First-principles data

Compound	Space group	Case	Functional	Starting DFT (r2SCAN) gap for G0W0 [eV]
BaSbO3	Fm-3m	-	derived from DFT (r2SCAN)	0.97
kesterite-type Ag₂ZnGeS₄	-	-	derived from DFT (r2SCAN)	1.46
BaSrBiSbO6	R3	-	derived from DFT (r2SCAN)	2.59
NaBiHf2O6	Pmn21	-	derived from DFT (r2SCAN)	3.78
Cs₂Sr₃I₈	C2/m, No. 12	-	derived from DFT (r2SCAN)	4.63
K₃V₃O₈	P3̄m1, No. 164	start: r²SCAN	DFT (r2SCAN)	0.83
Tl₄SeI₂	Cmce, No. 64	start: r²SCAN	derived from DFT (r2SCAN)	1.04
Sb₂(SeO₃)₂(SeO₄)	C2/c, No. 15	-	derived from DFT (r2SCAN)	4.10
wurtzite-stannite Cu₂HgSiS₄	-	-	derived from DFT (r2SCAN)	0.76
Y₃CuSnSe₇	P6₃, No. 173	-	derived from DFT (r2SCAN)	1.37
ZB InP	-	-	derived from DFT (r2SCAN)	1.04
Sr₉Cu₂Cd₄O₁₄	C2/m, No. 12	-	derived from DFT (r2SCAN)	1.75